DFT results

Q: What does r²SCAN+U give for argentojarosite (AgFe3S2O14H6)?
A: The bulk over shear modulus is 1.64, the longitudinal sound speed is 5.66 km/s, the transverse sound speed is 3.28 km/s, the mean sound speed is 3.64 km/s, the Debye temperature is 504 K and the minimum lattice thermal conductivity is 1.5 W/(m K).

Q: What does r2SCAN meta-GGA give for the calcium aluminum oxide CaAl2O4 (space group P21/m)?
A: The bulk over shear modulus is 1.69, the longitudinal sound speed is 9.13 km/s, the transverse sound speed is 5.25 km/s, the mean sound speed is 5.83 km/s, the Debye temperature is 797 K and the minimum lattice thermal conductivity is 2.3 W/(m K).

Task: estimate the r²SCAN+rVV10 result for C36H34CoN2O6 (space group P-1).
Answer: bulk over shear modulus 2.09, longitudinal sound speed 4.10 km/s, transverse sound speed 2.22 km/s, mean sound speed 2.47 km/s, Debye temperature 349 K and minimum lattice thermal conductivity 1.1 W/(m K)

Task: estimate the r2SCAN meta-GGA result for SmAu2Al2 intermetallic (space group P4/nmm) (remark: metallic, and in good metals electrons carry most of the heat).
Answer: bulk over shear modulus 2.64, longitudinal sound speed 4.09 km/s, transverse sound speed 2.05 km/s, mean sound speed 2.30 km/s, Debye temperature 253 K and minimum lattice thermal conductivity 0.62 W/(m K)

Task: estimate the r²SCAN+rVV10 result for the manganese chromium telluride MnCr2Te6 (space group C2/m) (remark: metallic, and in good metals electrons carry most of the heat).
Answer: bulk over shear modulus 2.32, longitudinal sound speed 2.96 km/s, transverse sound speed 1.55 km/s, mean sound speed 1.73 km/s, Debye temperature 174 K and minimum lattice thermal conductivity 0.38 W/(m K)

Q: What does r²SCAN+U give for the titanium ruthenium fluoride TiRuF6 (space group R-3)?
A: The bulk over shear modulus is 0.79, the longitudinal sound speed is 3.87 km/s, the transverse sound speed is 2.66 km/s, the mean sound speed is 2.90 km/s, the Debye temperature is 367 K and the minimum lattice thermal conductivity is 0.92 W/(m K).

Task: estimate the r2SCAN meta-GGA result for EuPS3 (space group P21/c).
Answer: bulk over shear modulus 1.84, longitudinal sound speed 3.86 km/s, transverse sound speed 2.17 km/s, mean sound speed 2.41 km/s, Debye temperature 251 K and minimum lattice thermal conductivity 0.56 W/(m K)

Q: What does r2SCAN meta-GGA give for SrRh3Ge2 (space group P6/mmm) (remark: metallic, and in good metals electrons carry most of the heat)?
A: The bulk over shear modulus is 1.84, the longitudinal sound speed is 5.42 km/s, the transverse sound speed is 3.04 km/s, the mean sound speed is 3.39 km/s, the Debye temperature is 388 K and the minimum lattice thermal conductivity is 0.95 W/(m K).